DFT results

At the r²SCAN+SOC level, the (10-10) surface of PtB (space group P-3m1) (8.0 Å film) shows a work function Φ of 5.39 eV.

According to DFT-LDA, the (010) surface of orthorhombic V-Mo compound VMo3 (space group Immm, no. 71) (4.4 Å thin film) has a work function Φ of 4.98 eV.

At the HSE level, the (100) surface of tetragonal Sc-Ru-Co compound Sc4Ru3Co (space group I4/mmm, no. 139) (11.1 Å thin film) shows a work function Φ of 3.92 eV.

According to HSE, a (100) thin film of ordered Hf0.8Ti0.2C (slab thickness ca. 7 Å, Miller indices {310} in the underlying cubic lattice, Si substitution at the outermost C positions) has a work function Φ of 3.73 eV.

According to GGA-PBEsol, the (001) surface of tetragonal Ba2CoN2 (barium cobalt nitride) (space group I4/mmm, no. 139) (12.7 Å thin film) has a work function Φ of 1.46 eV.

According to HSE, the (110) surface of monoclinic Hf6N5 (hafnium nitride) (space group C2/m, no. 12) (9.1 Å thin film) has a work function Φ of 3.50 eV.

At the mBEEF level, the (110) surface of tetragonal Pd-Ni compound PdNi3 (space group P4/mmm, no. 123) (7.3 Å thin film) shows a work function Φ of 4.83 eV.

At the HSE03 level, a nanosheet of triclinic silver(II) triflate (space group P-1, no. 2) (2L) shows a work function Φ of 7.42 eV.

At the r²SCAN level, the (110) surface of MgHfPt2Sb2 (space group I-42d) (8.9 Å film) shows a work function Φ of 4.13 eV.

According to r²SCAN, the (001) surface of orthorhombic Pd-Au-Sn compound Pd8AuSn2 (space group Immm, no. 71) (17.9 Å thin film) has a work function Φ of 4.81 eV.

At the HSE level, the (110) surface of TiMo3 (space group Fm-3m) (6.6 Å film) shows a work function Φ of 4.66 eV.

At the GGA-PBEsol level, the (110) surface of tetragonal Ga-Sn compound Ga8Sn (space group I4/mmm, no. 139) (18.4 Å thin film) shows a work function Φ of 4.20 eV.

According to r²SCAN, the (10-11) surface of Ti2In2N (space group R-3m) (5.4 Å film) has a work function Φ of 3.52 eV.

According to HSE, the (110) surface of cubic Co-Fe compound CoFe (space group Pm-3m, no. 221) (5.9 Å thin film) has a work function Φ of 4.79 eV.

According to r²SCAN, the (100) surface of tetragonal Au-Pd-Sn compound Au2PdSn (space group I-4m2, no. 119) (4.1 Å thin film) (remark: doubtful) has a work function Φ of 4.58 eV.

At the r²SCAN level, the (110) surface of TiCo2Sn (space group P4/mmm) (6.5 Å film) (remark: doubtful) shows a work function Φ of 4.46 eV.

According to HSE12, the (100) surface of CaPd2In7 (space group I4/mmm) (4.6 Å film) has a work function Φ of 3.88 eV.

At the vdW-DF-cx level, the (10-10) surface of hexagonal Hf-Ru-Al compound Hf2RuAl3 (space group P63/mmc, no. 194) (13.6 Å thin film) shows a work function Φ of 3.50 eV.

At the optB88-vdW level, the (10-10) surface of hexagonal Ca-Au-In compound CaAu2In (space group P63/mmc, no. 194) (4.1 Å thin film) (remark: doubtful) shows a work function Φ of 3.93 eV.

At the r²SCAN level, the (110) surface of Ti2RuNi2Al5 (space group P4/mmm) (6.2 Å film) shows a work function Φ of 4.41 eV.

At the HSE level, the (001) surface of Nb2Ru (space group I4/mmm) (14.4 Å film) shows a work function Φ of 4.15 eV.

At the rev-vdW-DF2 level, a (001) thin film of Hf4VC5 (hafnium vanadium carbide) (slab thickness ca. 11 Å, Miller indices {100} in the underlying cubic lattice, B substitution at the outermost C positions) shows a work function Φ of 5.03 eV.

At the GGA-PBEsol level, the (10-10) surface of hexagonal Mg2Ni3As (magnesium nickel arsenide) (space group P63/mmc, no. 194) (4.3 Å thin film) shows a work function Φ of 4.02 eV.

At the GGA-PBEsol level, the (100) surface of tetragonal Ba-Al-Sn compound BaAl2Sn2 (space group P4/nmm, no. 129) (5.1 Å thin film) shows a work function Φ of 3.82 eV.

According to GGA-PBEsol, the (11-20) surface of Hf2AlC MAX phase (6.5 Å thin film) has a work function Φ of 3.30 eV.

According to HSE, the (010) surface of orthorhombic Hf2ZrTiN2 (hafnium zirconium titanium nitride) (space group Amm2, no. 38) (15.0 Å thin film) has a work function Φ of 3.58 eV.

At the HISS level, a (111) film of Pt (about 9 Å thick, with Ni for the outermost Pt) (remark: doubtful: the cells may be in different spin or electronic states, so their differences needn't come from the stated change) shows a work function Φ of 4.49 eV.

At the DFT-LDA level, the (100) surface of TlAuI6 (space group C2/m) (14.4 Å film) shows a work function Φ of 5.71 eV.

According to r²SCAN, the (110) surface of YRhSb (space group F-43m) (6.9 Å film) has a work function Φ of 3.57 eV.

At the r²SCAN level, the (001) surface of monoclinic Hf2Nb2C3 (hafnium niobium carbide) (space group C2/m, no. 12) (16.0 Å thin film) shows a work function Φ of 3.59 eV.

According to r²SCAN, the (100) surface of tetragonal Ta-V-Co compound TaV2Co5 (space group I4/mmm, no. 139) (3.6 Å thin film) has a work function Φ of 4.41 eV.

At the HSE level, a (110) film of WRu2Si (about 8 Å thick (on the ordered crystal's own axes), with Ni for the outermost Ru) shows a work function Φ of 4.45 eV.